At the r²SCAN level, BaLaPd2P2 (#164) (external pressure of 3 GPa) shows a relative volume change of -3.226 %.
According to r²SCAN+rVV10, Cd2TlPN4 (Pmn21) (remark: doubtful: it includes the strain energy of another functional's geometry) has a formation energy per atom of -0.05 eV/atom.
At the r²SCAN level, CsSnS3 (#2) shows a formation energy per atom of -0.88 eV/atom.
At the r²SCAN level, Mg2Cd2Hg2TeS5 (#5) (+1.5% axial strain in the [010] direction) shows a cell volume per atom of 26.3 Å³ per atom.
According to r²SCAN, MgHg2WN4 (#121) (remark: without LO-TO splitting) has a highest optical phonon frequency at Γ of 871 cm-1.
According to rVV10, GeSiC3 (R-3m) has a calculated energy gap of 0.27 eV.
At the PET-OMat-S (machine-learned potential) level, Si5C2Ge3 (#8) shows a minimum optical phonon frequency ω_min at the Γ point (imaginary modes negative) of 92.58 cm-1.
According to HSE06+D3, Al4Se3SCl4 (#156) has a crystal density of 2.763 g/cc, an average distance from each atom to its closest neighbor of 2.183 Å, an a-axis length of 7.482 Å, a c-axis lattice parameter of 6.431 Å, an avg. distance from S to its 3 NNs of 2.313 Å and an avg. distance from Se to its 3 NNs of 2.426 Å.
According to PBEsol, Pb2HgSn2S5 (#166) has a calculated energy gap of 0.18 eV.
According to PET-OMAD-S (machine-learned potential), Na3TeF (Pm-3m) (+2.4% uniaxial strain along [111]) has a cell volume per atom of 20.7 Å³ per atom.
According to SevenNet-l3i5 (machine-learned potential), Tl2SrPbBr6 (#146) has a Debye characteristic temperature from elastic data of 99.10 K.
According to PET-OMAD-S (machine-learned potential), Sc3GaPb (#221) has a cell volume per atom of 25.0 Å³ per atom.
According to r²SCAN, YSeF (#129) has a CBM effective mass of 0.72 m0.
According to WC, K2AgRhH6 (#164) has a calculated Eg (direct) of 2.056 eV.
At the PET-OMat-S (machine-learned potential) level, Li3CeBi2 (#164) (under biaxial strain of +1.5% in the (10-10) plane) (remark: without LO-TO splitting) shows a highest optical phonon frequency at Γ of 342 cm-1.
At the PBEsol on HSE06 bands + SOC level, Hf2N2S (#164) (external pressure of 8 GPa) shows an electron mobility averaged over all directions at room temperature of 185.4 cm2/V·s, a μn (⊥ c, T = 300 K) of 217.9 cm2/V·s, an electron mobility along the c axis at room temperature of 120.3 cm2/V·s, a direction-averaged hole drift mobility at room temperature of 210.3 cm2/V·s, a hole mobility perpendicular to the c axis at room temperature of 187.4 cm2/V·s and an out-of-plane (c-axis) hole mobility at room temperature of 256.2 cm2/V·s.